Task: estimate the r²SCAN+rVV10 result for C8H10Br3NO8Pb (P-1).
Answer: electron effective mass 2.00 mₑ

Task: estimate the r2SCAN meta-GGA result for Sr3Pt2Ga4 (C2/m).
Answer: free-carrier plasma frequency 3.53 eV, square root of the mean-square Fermi velocity 4.74 ×10⁵ m/s, electrical resistivity times electron MFP 20.6 ×10⁻¹⁶ Ω m², smallest intraband plasma frequency 2.12 eV, ω_p,max 4.78 eV and ρ_0λ along the best axis 11.7 ×10⁻¹⁶ Ω m²

Task: estimate the r2SCAN meta-GGA result for Ga3AuSr (I4mm, No. 107).
Answer: lightness (L*) 81, CIE a* 3, CIELAB b* 7 and C*_ab 8

Q: What does HSE06 hybrid DFT give for RhSc2K3O6 (C2/m, No. 12)?
A: The computed minimum direct energy gap is 4.02 eV and the computed band gap in the presence of spin-orbit coupling is 3.92 eV.

Q: What does r²SCAN+rVV10 give for Cd3ZnTe4 (I-42m)?
A: The occupation n_5p per Te atom is 5.1 and the tellurium 5p band centre (filled states only, valence band top at zero) is -2.10 eV.

Task: estimate the r²SCAN + spin-orbit coupling result for MnZr3Hf3Sb2 (P-62m, No. 189).
Answer: magnetic anisotropy constant K 0.64 MJ/m³ and E_MAE 0.77 meV per magnetic atom

Task: estimate the r2SCAN meta-GGA result for YbAsO4 (I41/amd).
Answer: largest sphere-integrated spin magnetisation 0.97 μB

Task: estimate the r2SCAN meta-GGA result for ordered LaSn2.5Ge0.5 (I4mm, No. 107).
Answer: interband part of Im ε(ω) at a photon energy of 3 eV 14 and interband part of Im ε(ω) at a photon energy of 5 eV 6.3

Q: What does r2SCAN meta-GGA give for Ni16Mn6P7 (Fm-3m, No. 225)?
A: The relative change in magnetic moment per unit volumetric strain, (dM/M)/(dV/V) is 0.61 and the bulk modulus (K) is 195 GPa.

Q: What does r2SCAN meta-GGA give for CBTS (P3_121, No. 152)?
A: The B_0 is 59 GPa.

Task: estimate the r2SCAN meta-GGA result for RhPTe (Pca21).
Answer: ⟨V_Bader⟩(Rh) 16.4 Å³, ⟨V_Bader⟩(P) 16.7 Å³ and ⟨V_Bader⟩(Te) 22.9 Å³

Q: What does r²SCAN+U give for MnTe6O13 (R-3, No. 148)?
A: The V_zz(Mn) is 0.54 ×10²¹ V/m², the manganese electric field gradient (EFG) asymmetry parameter is 0.00, the modulus of the manganese nuclear quadrupole coupling e²Qq/h is 4.29 MHz and the maximum manganese nuclear quadrupole resonance (NQR) frequency is 1.29 MHz.

Q: What does r2SCAN meta-GGA give for Al2Zn7Hf3 (R-3m, No. 166)?
A: The elastic constant C11 is 217 GPa, the elastic constant C12 is 63.2 GPa, the elastic constant C13 is 75.8 GPa, the elastic constant C33 is 201 GPa, the elastic constant C44 is 77.4 GPa and the elastic constant C14 is -3.2 GPa.

Q: What does r2SCAN meta-GGA give for Pd2Ni2TiZrHfAs4 (Pm, No. 6)?
A: The distance between the nearest nickel and arsenic atoms is 2.33 Å, the distance between the nearest palladium and arsenic atoms is 2.53 Å, the distance between the nearest titanium and arsenic atoms is 2.66 Å, the distance between the nearest zirconium and arsenic atoms is 2.67 Å and the distance between the nearest hafnium and arsenic atoms is 2.70 Å.

Task: estimate the r2SCAN meta-GGA result for Zr4O5N2 (P1, No. 1).
Answer: formation enthalpy -3.13 eV/atom

Q: What does r2SCAN meta-GGA give for Sr3Mg3Al8 (Immm)?
A: The interband part of Im ε(ω) at a photon energy of 0.5 eV is 51, the interband part of Im ε(ω) at a photon energy of 0.75 eV is 28, the interband part of Im ε(ω) at a photon energy of 1 eV is 21, the interband part of Im ε(ω) at a photon energy of 1.25 eV is 37, the interband part of Im ε(ω) at a photon energy of 1.5 eV is 32 and the interband part of Im ε(ω) at a photon energy of 2 eV is 30.